{"formula": "Co3 Zn1", "sg": "#166", "case": "(10-10) facet, d_slab = 5.8 Å", "xc": "PBEsol", "density of states N(E) averaged over approximately E_F ± 0.2 eV [states/eV per atom]": 1.069, "spin polarisation in the vicinity of the Fermi level [%]": -61.39, "largest on-site spin moment [μ_B]": 1.817}
{"formula": "Nb2 Ru5 Ti3", "sg": "#10", "xc": "r2SCAN", "a [Å]": 6.928, "unit-cell parameter b [Å]": 3.096, "unit cell dimension c [Å]": 6.967, "density ρ [g/cm³]": 9.277, "mean nearest-neighbour distance [Å]": 2.667, "conventional-cell β [°]": 90.39}
{"formula": "Hf1 Mo1 N6 Ti4", "sg": "#12", "case": "neutral Hf_Ti (site 2 of 2), periodic cell with 36 atoms", "xc": "r2SCAN", "density of states N(E) averaged over approximately E_F ± 0.4 eV [states/eV per atom]": 0.369}
{"formula": "Cu2 Mo1 Pt9", "sg": "#123", "case": "neutral Vac_Mo, periodic cell with 48 atoms", "xc": "OFR2", "density of states N(E) averaged over approximately E_F ± 0.4 eV [states/eV per atom]": 0.966}
{"formula": "Nb4 Ni9 Ti2", "sg": "#8", "xc": "r2SCAN", "density of states N(E) averaged over approximately E_F ± 0.4 eV [states/eV per atom]": 0.902}
{"formula": "Rh2 Sn1 Y1", "sg": "#123", "case": "neutral Y_Sn, periodic cell with 32 atoms", "xc": "PBEsol", "density of states N(E) averaged over approximately E_F ± 0.4 eV [states/eV per atom]": 0.491}
{"formula": "Ni2 Y3 Zn1", "sg": "#123", "xc": "r2SCAN", "V/N [Å³/atom]": 20}
{"formula": "Na1 Nb1 S6", "sg": "#9", "case": "neutral Vac_Na, periodic cell with 32 atoms", "xc": "r2SCAN", "net magnetic moment of the simulation cell (spin only) [μ_B]": 1, "largest on-site spin moment [μ_B]": 0.169}
{"formula": "In1 Rh3", "sg": "#139", "case": "Ni_Rh (site 2 of 2), doped with 6.67% nickel", "xc": "PBEsol", "density of states N(E) averaged over approximately E_F ± 0.4 eV [states/eV per atom]": 1.057}
{"formula": "Cl1 Zr1", "case": "neutral Vac_Zr in a sheet, periodic cell with 36 atoms", "xc": "r2SCAN+SOC", "density of states N(E) averaged over approximately E_F ± 0.4 eV [states/eV per atom]": 0.410}
{"formula": "Al3 Hf3 Ir1 Si2", "sg": "#189", "case": "(10-10) facet, d_slab = 5.7 Å", "xc": "PBEsol", "E_vac − E_F [eV]": 3.6}
{"formula": "Cd3Se2Te", "sg": "Fdd2", "case": "(010) surface, 6.6 Å film", "xc": "PBEsol", "EA [eV]": 4.0}
{"formula": "Hg1 Tl1", "case": "(110) surface slab, thickness ≈ 11 Å, Li substituted for the outermost Hg", "xc": "HSE03", "E_vac − E_F [eV]": 3.4}
{"formula": "Hf4 In5 Mg1", "sg": "#123", "xc": "OFR2", "density of states N(E) averaged over approximately E_F ± 0.4 eV [states/eV per atom]": 0.550}
{"formula": "Ba2 H6 Mg1", "sg": "#225", "case": "(1 1 1) facet, d_slab = 9.2 Å", "xc": "rev-vdW-DF2", "theoretical VBM–CBM gap [eV]": 2.5}
{"formula": "Au4 Bi1 In10", "sg": "#2", "case": "neutral Bi_Au (site 2 of 2), periodic cell with 30 atoms", "xc": "r2SCAN", "average outward displacement of the defect's nearest neighbors [Å]": 0.234, "greatest distance moved by any host atom [Å]": 0.296}